Computed values

Within r2SCAN meta-GGA, Ba2As6O11 (No. 1) is found to have an electronic part of the relative permittivity (εel) of 3.65, an ionic dielectric constant of 8.21, an optical index n of 1.91, a birefringence of 0.153, a normal-incidence reflectance below the band gap of 0.098 and a clamped-ion polarisability of 36.0 Å³ per formula unit.
BaAg2SiTe3Se (No. 1) was studied in HSE06 with spin–orbit coupling, where its intrinsic Seebeck coefficient along the direction of highest electrical conductivity at 300 K equals 231 μV/K, its intrinsic Seebeck coefficient along the direction of highest electrical conductivity at 600 K equals 131 μV/K, its intrinsic Seebeck coefficient along the direction of highest electrical conductivity at 900 K equals 97 μV/K, its intrinsic Seebeck coefficient along the second most conductive axis at 300 K equals 117 μV/K, its intrinsic Seebeck coefficient along the second most conductive axis at 600 K equals 64 μV/K and its intrinsic Seebeck coefficient along the second most conductive axis at 900 K equals 45 μV/K.
Within HSE06 with spin–orbit coupling, electrons in the conduction band of La3SbS6 (No. 36) is found to have a peak τ-scaled power factor σS²/τ at 300 K of 8.4 ×10¹⁰ W/(m K² s), a peak τ-scaled power factor σS²/τ at 600 K of 15 ×10¹⁰ W/(m K² s) and a peak τ-scaled power factor σS²/τ at 900 K of 19 ×10¹⁰ W/(m K² s).
Within r2SCAN meta-GGA, Y2O3 (No. 167) (at 600 K) is found to have a lattice thermal conductivity κL of 6.1 W m⁻¹ K⁻¹, a lattice thermal conductivity without isotope scattering of 6.1 W m⁻¹ K⁻¹, a lattice thermal conductivity at a grain size of 100 nm of 4.2 W m⁻¹ K⁻¹, a phonon thermal diffusivity Dph of 2.3 mm²/s, a CV per unit volume of 2.69 MJ/(m³ K) and an anharmonic phonon line width in % of frequency (heat-capacity-weighted average) of 3.6.
Within r2SCAN+U+rVV10 and HSE06, gamma-FeO(OH) (No. 36) is found to have a single-crystal elastic constant C44 of 71.6 GPa, a single-crystal elastic constant C55 of 73.6 GPa and a single-crystal elastic constant C66 of 18.0 GPa.
Within r2SCAN meta-GGA, CaMgGe2O6 (C2/c) (at 300 K) is found to have a 50% quantile of the κL-weighted phonon frequency distribution for a 100 nm grain size of 100 1/cm and a 90% quantile of the κL-weighted phonon frequency distribution for a 100 nm grain size of 311 1/cm.
Holes in BaAl2(P2O7)2 (No. 2) was studied in HSE06 with spin–orbit coupling, where its Seebeck coefficient S at T = 300 K and doping concentration 1e+18 cm⁻³ equals 724 μV/K, its Seebeck coefficient S at T = 300 K and doping concentration 1e+19 cm⁻³ equals 526 μV/K, its Seebeck coefficient S at T = 300 K and doping concentration 1e+20 cm⁻³ equals 328 μV/K and its Seebeck coefficient S at T = 300 K and doping concentration 1e+21 cm⁻³ equals 135 μV/K.
Within r2SCAN meta-GGA, PtScTaO6 (No. 102) (at 600 K) is found to have a median phonon MFP for thermal transport of 41 nm, a median group velocity of heat-carrying phonons of 3.1 km s⁻¹ and a median relaxation time of heat-carrying phonons of 11 ps.